## HfZrO4 (Pc), Mg on Hf's site next to Si on Hf's site, polar orthorhombic phase, Hf and Zr in alternate (001) planes, charge -1, spin 1/2, about C1 symmetry, nucleus: Zr with 7 O at 2.10 to 2.22 Å, 2.15 Å from the atom with the most spin
r2SCAN on HSE06 geometries results
remark: this charge is never the stable one; the sign means little, as η is near 1
quadrupole coupling eQVzz/h of ⁹¹Zr: -17.6 MHz

## monoclinic zirconium dioxide, N<sub>O</sub>-Ge<sub>Zr</sub> complex, charge 0, spin 1/2, on the O site with 3 Zr at a mean 2.09 Å, about C1 symmetry, nucleus: Zr with 6 O at 2.03 to 2.27 Å and 1 N at 2.28 Å, 2.28 Å from the atom with the most spin
hybrid DFT (HSE06) results
remark: this charge is never the stable one
quadrupole coupling eQVzz/h of ⁹¹Zr: 26.5 MHz
field-gradient asymmetry η: 0.42
net spin on the atom (in its Voronoi cell): -0.004 electrons
net s spin on the atom (in its PAW sphere): -0.003 electrons
net d spin on the atom (in its PAW sphere): -0.005 electrons